Q: What does the study of a defect (r²SCAN, against HSE06's band edges, with one trapped carrier's self-interaction removed) give for an interstitial beryllium atom (Beᵢ) in monoclinic SnGe₂O₆ (space group C2/c)?
A: The ΔH_f of the defect at E_F = E_VBM + E_g/2 in its most favorable growth limit is -0.91 eV and the energy to form the interstitial from its elemental reservoir at a mid-gap Fermi level is -4.18 eV.

Task: estimate the the study of a defect (r²SCAN, against HSE06's band edges) result for an interstitial lithium atom (Liᵢ) in cubic ZrOSe (space group P2₁3).
Answer: ΔH_f of the defect at E_F = E_VBM + E_g/2 in its most favorable growth limit 1.42 eV and energy to form the interstitial from its elemental reservoir at a mid-gap Fermi level -0.21 eV

Q: What does the study of a defect (r²SCAN, against HSE06's band edges) give for a palladium-for-zirconium substitution (Pd_Zr) in monoclinic ZrO₂?
A: The ΔH_f of the defect at E_F = E_VBM + E_g/2 in its most favorable growth limit is 1.81 eV.

Task: estimate the the study of a defect (r²SCAN, against HSE06's band edges) result for a cobalt-for-tin substitution (Co_Sn) in rutile SnO₂.
Answer: ΔH_f of the defect at E_F = E_VBM + E_g/2 in its most favorable growth limit 1.84 eV

Q: What does the study of a defect (r²SCAN, against HSE06's band edges) give for an interstitial magnesium atom (Mgᵢ) in monoclinic Cu₁₀Hg₃Zn₂Sn₅S₂₀ (space group C2)?
A: The ΔH_f of the defect at E_F = E_VBM + E_g/2 in its most favorable growth limit is 2.29 eV and the energy to form the interstitial from its elemental reservoir at a mid-gap Fermi level is -0.80 eV.

Q: What does the study of a defect (r²SCAN+rVV10, against HSE06's band edges) give for a cobalt-for-silicon substitution (Co_Si) in monoclinic Ge₂SiSe₆ (space group C2/c)?
A: The ΔH_f of the defect at E_F = E_VBM + E_g/2 in its most favorable growth limit is 1.13 eV and the defect formation energy E_f (most stable site, E_F at mid-gap, growth conditions favoring the defect) is 1.13 eV.

Task: estimate the the study of a defect (r²SCAN, against HSE06's band edges) result for a cadmium-for-indium substitution (Cd_In) in triclinic Cu₂InAlSeS₃ (space group P1).
Answer: ΔH_f of the defect at E_F = E_VBM + E_g/2 in its most favorable growth limit 0.16 eV

Q: What does the study of a defect (r²SCAN, against HSE06's band edges) give for Co on Ge's site in alpha-Ga4GeO8 (space group C2/m)?
A: The ΔH_f of the defect at E_F = E_VBM + E_g/2 in its most favorable growth limit is 1.05 eV.

Q: What does the study of a defect (r²SCAN+rVV10, against HSE06's band edges) give for an interstitial hydrogen atom (Hᵢ) in β-GaS?
A: The ΔH_f of the defect at E_F = E_VBM + E_g/2 in its most favorable growth limit is 1.98 eV.

Task: estimate the the study of a defect (r²SCAN+rVV10, against HSE06's band edges) result for a tin-for-arsenic substitution (Sn_As) in hatchite (TlAgPbAs₂S₅).
Answer: ΔH_f of the defect at E_F = E_VBM + E_g/2 in its most favorable growth limit 0.72 eV

Q: What does the study of a defect (r²SCAN, against HSE06's band edges, with one trapped carrier's self-interaction removed) give for an indium-for-silicon substitution (In_Si) in alpha-Zn₂SiO₄?
A: The ΔH_f of the defect at E_F = E_VBM + E_g/2 in its most favorable growth limit is 2.69 eV.

Task: estimate the the study of a defect (r²SCAN, against HSE06's band edges) result for an antimony-for-silicon substitution (Sb_Si) in tetragonal MgZnSi₂As₄ (space group I4̄).
Answer: ΔH_f of the defect at E_F = E_VBM + E_g/2 in its most favorable growth limit 0.91 eV and defect formation energy E_f (most stable site, E_F at mid-gap, growth conditions favoring the defect) 0.91 eV